First-principles data

Hf3Pt2CuInSn2 [Imm2], (051) surface plane by r2SCAN (remark: may be polar) => surface energy 1.87 J/m²
Mn7Si2B6 [I-4m2] by r2SCAN => largest atomic moment 2.29 μB, magnetisation 0.84 T, size of the spin polarisation at Fermi level 4 %, lead of parallel spins over the best other order -9 meV per magnetic atom
CaHf31C16N16 [Cm] by r2SCAN => volume 12.1 Å³ per atom
LiBaSrOsO6 [F-43m], neutral point defect V_O by r2SCAN => change of the net moment by a vacancy 2.15 μB
FeZn [P4/nmm] by r2SCAN => volume 12.8 Å³ per atom
Ti3O5 [C2/m] by r2SCAN+U => density 4.13 g/cm³, energy above competing phases 32 meV/atom; vs measured: density 4.24 g/cm³ (monoclinic, theoretical density)
Zr19Te20 [Pm] by r2SCAN => formation energy -1.03 eV per atom
Hf2CuB3 [P-3m1] by r2SCAN => shear modulus 133 GPa, Young's modulus 325 GPa